{"compound": "ZrAu2Ga", "space_group": "Fm-3m", "system": "(110) surface, 7.0 Å film", "method": "HISS", "remark": "doubtful: it includes the strain energy of another functional's geometry", "surface energy [J/m2]": 1.34}
{"compound": "Pt₅Mo", "system": "(010)-oriented film, ca. 12 Å thick, outermost platinum exchanged for gold", "method": "v2-sregTM", "density of states within about 0.2 eV of the Fermi level [states/eV per atom]": 0.698}
{"compound": "SrN₆", "space_group": "Fddd", "system": "O-on-N substitution (O_N) (3-fold site), on 1 of 36 sublattice sites", "method": "MACE-MPA-0 (machine-learned potential)", "substitution energy [eV]": -1.07}
{"compound": "Sc₅GeTe₅", "space_group": "C2/m", "system": "(100)-oriented surface, thickness t = 18.1 Å", "method": "SG4", "density of states within about 0.2 eV of the Fermi level [states/eV per atom]": 0.401}